Q: What does transition-state theory on r2SCAN+rVV10 give for the reaction F* + HfCp(NMe2)3 → NMe2* + Hf(C5H5)F(NMe2)2 (HfCp(NMe2)3 = (cyclopentadienyl)tris(dimethylamido)hafnium) on TiN(111), with a full layer of F in the places of the next N (0.93 nm² cell, gas at 10 Pa) (remark: this method missed its lab check on sticking probabilities; a lower path may exist; a structure isn't fully relaxed; crowded by its periodic images)?
A: The Arrhenius Ea of the reaction from the adsorbed state at 250 °C is 2.33 eV, the log10 A (s⁻¹), reaction from the adsorbed state, 250 °C is 9.2, the log10(k/s⁻¹) from the adsorbed state at 250 °C is -13.2, the lg(k_rev/s⁻¹), T = 250 °C is -7.6 and the decadic logarithm of the reaction probability per incident molecule at 250 °C is -26.0.

Task: estimate the transition-state theory on ωB97M-V//r2SCAN+rVV10 result for the reaction [C6H7N]* + HfCl4 → [C6H7N]·HfCl4 at a full inhibitor layer of aniline (bound by aniline → aniline*; 3.3 per nm²), less one molecule per cell, on amorphous HfO2 with 6.7 F per nm² (1.19 nm² cell, gas at 10 Pa) (remark: not checked against measurements; one patch of a glass that a learned potential made; the slab has a lower form; with estimated vibrations).
Answer: log10(k/s⁻¹) from the adsorbed state at 250 °C -0.2